Computed values

| Formula | Space group | Case | Method | Result |
|---|---|---|---|---|
| monoclinic ordered Sn0.5Ge0.5S0.25Se0.75 | Pm, monoclinic | - | rev-vdW-DF2 | reciprocal of the direction-averaged inverse hole effective mass 0.322 m0 |
| NbOBrI | - | sheet, +1.5% biaxial strain in its plane | PBEsol | electron affinity χ 4.7 eV |
| As2SiTeO8 | Pm | - | rev-vdW-DF2 | reciprocal of the direction-averaged inverse hole effective mass 0.757 m0 |
| orthorhombic ZrSi3O8 | Fmm2, orthorhombic | (100) plane strained biaxially by -1.5% | r2SCAN | d_max from Si to its first coordination shell 1.619 Å; strain perpendicular to the (100) plane 1.532 % |
| trigonal Ba2SbNbTe6 | P-3m1, trigonal | - | PET-OMat-S (machine-learned potential) | ΔHf -0.7 eV per atom |
| tetragonal ordered Sc0.6In0.2Ga0.2N | I4mm, tetragonal | +1% uniaxial strain parallel to [001] | PBEsol | lattice parameter along the a axis 3.154 Å; cell parameter along the c axis 22.57 Å; ρ_calc 5.762 g/cm^3; average nearest-neighbor distance ⟨dNN⟩ 2.175 Å; smallest first-neighbour distance of scandium 2.141 Å; d_max from Sc to its first coordination shell 2.367 Å |
| ordered In0.5Ga0.5S0.5Se0.5 | - | ultrathin sheet, uniaxial strain of +1.2% in the sheet plane, transverse to the shortest primitive vector | HSE06@PBE | calculated Eg (direct) 2.071 eV |
| rhombohedral ordered GaP0.5Sb0.5 | R3m, rhombohedral | under biaxial strain of -3% in the (0001) plane, other dimensions fixed | r2SCAN | average nearest-neighbor distance ⟨dNN⟩ 2.396 Å; smallest first-neighbour distance of gallium 2.329 Å; d_max from Ga to its first coordination shell 2.619 Å |